[HSE06 hybrid DFT] CaAsF (Cmcm) (remark: doubtful: the k-mesh, or the interpolation on it, may be too coarse): near-Fermi-level density of states (DOS, window half-width ≈ 0.2 eV) = 0.125 states/eV per atom
[PET-OMAD-S (machine-learned potential)] Au1 Cd5 (P2₁/m) (remark: doubtful: it relaxed to a cell whose proportions differ from the given one's by over 8%): bulk modulus K = 71 GPa